Computed values

1. SnTi2PbO6 [Amm2]: PBEsol lattice parameter along the a axis 3.811 angstrom, cell length b 7.603 angstrom, unit-cell edge length c 9.024 angstrom
2. AlCuRhHf [F-43m], point defect Nb_Hf, 1 of 8 replaced: r2SCAN lattice parameter along the a axis 6.216 angstrom, average of the 8 shortest interatomic distances from the doping site 2.653 angstrom, change in cell volume per atom -0.487 %
3. ZnZr4N3 [P6_3/mmc], point defect Mg_Zn, 1 of 6 replaced: r2SCAN lattice parameter along the a axis 3.258 angstrom, unit-cell edge length c 24.84 angstrom, average of the 12 shortest interatomic distances from the doping site 3.158 angstrom, change in cell volume per atom 1.057 %
4. Hf2Ge [I4/mcm], Be substituting for Ge, 1 in 8: r2SCAN lattice parameter along the a axis 6.598 angstrom, unit-cell edge length c 5.245 angstrom, average of the 10 shortest interatomic distances from the doping site 2.732 angstrom, change in cell volume per atom -0.837 %
5. In3Pt2 [P-3m1], point defect Zn_In (11-fold site), 1 of 18 replaced: r2SCAN lattice parameter along the a axis 4.549 angstrom, unit-cell edge length c 5.557 angstrom, average of the 11 shortest interatomic distances from the doping site 2.964 angstrom, change in cell volume per atom -1.003 %
6. Ga2Cu3NiHf2 [P3m1]: r2SCAN lattice parameter along the a axis 4.132 angstrom, unit-cell edge length c 7.933 angstrom
7. beta-GaS [P6_3/mmc], point defect Ru_Ga, 1 of 16 replaced: r2SCAN+D3(BJ) lattice parameter along the a axis 3.585 angstrom, unit-cell edge length c 15.27 angstrom, average of the 4 shortest interatomic distances from the doping site 2.298 angstrom, change in cell volume per atom -0.863 %
8. Pb5S4Se [I4/m], point defect Br_Se, 1 of 4 replaced: r2SCAN lattice parameter along the a axis 9.527 angstrom, unit-cell edge length c 6.049 angstrom, average of the 6 shortest interatomic distances from the doping site 3.191 angstrom, change in cell volume per atom 0.692 %